First-principles data

r2SCAN+rVV10 with HSE06 band edges gives MoO3(100) [Pnma] with a Nb3Te4(11-20) [P63/m] overlayer (remark: this method failed a lab check: a barrier's change between two metals on one substrate) an n-SBH of 0.289 eV and a p-SBH of 2.91 eV.